Calculated properties

RPBE//rev-vdW-DF2 predicts that the surface reaction CHCCHO_ads → CHCCH_ads + O_ads on single-crystal Cu(111) (remark: not checked against measurements) has a reaction energy (each species adsorbed separately) of 0.95 eV.
HSE06 on r²SCAN geometries predicts that an O atom (bonded to 1 Ga and 2 Zn; 2.93 Å from the defect) at an O vacancy (charge 0; the missing O was bonded to 2 Ga and 1 Zn; nearest metals In at 2.1 Å, Zn at 2.1 Å, Ga at 2.2 Å, Ga at 2.9 Å and In at 3.2 Å) in am-InGaZnO4 (remark: such values missed their lab check; a learned potential made the glass) has a quadrupole coupling C_Q of ¹⁷O of 5.65 MHz.
r2SCAN meta-GGA gives Cl on the Ti site at the (101) twin boundary in C54 TiSi2 (one solute per 0.80 nm² of boundary, lattice parameters ordered a < b < c) (remark: not checked against measurements; the solute relaxes over 1 Å off that site) a segregation energy from a substitutional site in bulk TiSi2 (negative if bound) (most stable site) of -0.29 eV.
r²SCAN ΔSCF on r²SCAN+rVV10 geometries gives a Si atom (in a molecule with no bond to the surface; bonded to O and 3 C) of intact adsorbed SiMe3(OEt) on a-SiO2 (4.1 OH/nm²) (coverage 0.69 × 10¹⁴ cm⁻²) (remark: not checked against measurements; one small patch, and a learned potential made the glass; the surface is metastable, as it has a lower form) a core-level Si 2p3/2 binding-energy shift (relative to Si bonded to O and 3 C in gaseous SiMe3(OEt)) of -0.13 eV, an initial-state part of the Si 2p3/2 shift (relative to Si bonded to O and 3 C in gaseous SiMe3(OEt)) of 0.56 eV and a final-state (screening) part of the Si 2p3/2 shift (relative to Si bonded to O and 3 C in gaseous SiMe3(OEt)) of -0.69 eV.
transition-state theory on rev-vdW-DF2//r²SCAN+rVV10 gives the reaction aniline → C6H6N* + H* (by C-H scission, on the surface's metal atoms) on Mo(110), with half a layer of O in threefold hollows (2×1) (1.12 nm² cell, gas at 10 Pa) (remark: this method missed its lab check on sticking probabilities; assumes that the H is carried off; with estimated vibrations) a log10 of the net rate per site in s⁻¹, ignoring competing reactions (150 °C) of -0.2, a log10 of the net rate per site in s⁻¹, ignoring competing reactions (250 °C) of -0.3, a log10 of the net rate per site in s⁻¹, ignoring competing reactions (350 °C) of -0.4 and a log10 of the net rate per site in s⁻¹, ignoring competing reactions (450 °C) of -0.5.
HSE06 hybrid DFT gives the Sr-Pd compound SrPd5 [No. 191] (remark: not checked against measurements; this method has a lower state, which isn't used) a Fermi surface area summed over both spins of 27.0 Å⁻², a mean Fermi velocity of 5.74 ×10⁵ m/s and a density of states at the Fermi level of 0.673 states/(eV atom).
GGA-PBEsol predicts that a substitutional Pb dopant (PbSi) in Si (neutral charge state) has a distance from Pb to Si (the 4 nearest Si) of 2.57 Å and a stretching force constant between Pb and Si (the 4 nearest Si) of 7.5 eV/Å².
HISS gives a Si dangling bond (backed by three Si, a centre of the Pb family) near the interface of SiO2 on Si(110) (in the silicon, 0.9 Å away from interface 2) (remark: one site in one model; the same calculation in HSE06 failed its lab check) a transition level above valence band of Si (+1/0) of 0.24 eV.
harmonic transition-state theory on r²SCAN+rVV10//rev-vdW-DF2 predicts that the reaction Al(Me-amd)* → Al* + Me-amd* on Ru(0001) (Me-amd: N,N'-dimethylacetamidinate) (remark: the same calculation in rev-vdW-DF2 missed its lab check on barriers) has a log10 of the forward rate constant in s⁻¹ (200 °C) of 5.6, a log10 of the forward rate constant in s⁻¹ (300 °C) of 7.1, a log10 of the forward rate constant in s⁻¹ (400 °C) of 8.2 and a log10 of the backward rate constant in s⁻¹ (300 °C, per site at unit coverages) of 7.6.
r²SCAN ΔSCF predicts that a Ga atom (neighbours O at 1.80, 1.84, 1.85 and 1.89 Å; nearest metal Ga at 3.01 Å) in amorphous Ga-Zn oxide (Ga:Zn = 5:1) (defect-free, quenched sample 2) (remark: not checked against measurements; a learned potential made the glass) has a core-level Ga 2p binding-energy shift (relative to its element's mean in the defect-free film) of -0.03 eV.
r²SCAN+rVV10 gives anatase TiO2 co-doped with 1 Y and 1 Ta on Ti sites per 16 formula units (most stable arrangement identified, P1 cell fully relaxed at 0 GPa) (remark: not checked against measurements) a mean bond length of Ti of 1.946 Å, a shortest bond of Ti of 1.806 Å, an effective coordination number of Ti of 5.8, a largest displacement of Ti from its ideal site of 0.17 Å, a mean bond length of Y of 2.163 Å and a shortest bond of Y of 2.121 Å.
r²SCAN+rVV10 gives NF3 on O-terminated TiN(111), with 1 ML O in the next-layer N sites and 1/3 of the O atoms capped by H (coverage 1.08 per nm², reacted: split into NF2 (on Ti) and F (on Ti), 1 F-N bond opened) (remark: not checked against measurements; an idealized termination; other products may be lower) a reactive adsorption energy from the gas (negative if exothermic) of -3.47 eV.
r²SCAN+rVV10 gives an O vacancy near the interface of HfO2 on SiO2 on Si(001) (1.1 Å into the amorphous HfO2 from interface 2, the first interface of SiO2 with HfO2, total charge 0, reaction: the O vacancy + H2 → 2 H on its cations) (remark: one path at one site in one model; the start was held apart, and is no minimum; the H2 is bound to the site; not checked against measurements) a reaction energy (final less initial state) of -2.49 eV.
ωB97X-D3(BJ) predicts that the transition state of the gas-phase protolysis Pt(MeCp)(CH3)3 + N2H4 → Pt(NH2NH)(MeCp)(CH3)2 + CH4 (on the singlet potential energy surface) has a magnitude of the imaginary frequency of 1559 cm-1 and a total Hirshfeld charge on the first reactant's atoms of -0.06 e.
DD-PBE0 on r²SCAN geometries gives a single interstitial Cu atom in a-Y2O3 (charge: 0, configurational average over supercells) (remark: not checked against measurements; a learned potential made the glass; charge or spin leaves the guest in some cells) a barrier to migrate 10 Å from its lowest site of 2.86 eV.
r²SCAN with HSE06 band edges predicts that C at the Y position (CY) in trigonal YOF (remark: the host's gap may be too narrow; this method missed its lab check) has a transition level above valence band (+1/-1) of 4.38 eV and a transition level below conduction band (+1/-1) of 2.26 eV.